Computed values

rock-salt AgBr [Fm-3m] was studied in the relaxation of a second structure type (r2SCAN), where its DFT energy gap shift ΔEg on adopting the sphalerite (B3) structure equals 0.24 eV and its volume change on transformation to the zinc-blende structure equals 25.8 %. Within the relaxation of a second structure type (r2SCAN), wurtzite LiBr is found to have a DFT energy gap shift ΔEg on adopting the sphalerite (B3) structure of 0.01 eV and a volume change on transformation to the zinc-blende structure of -0.20 %.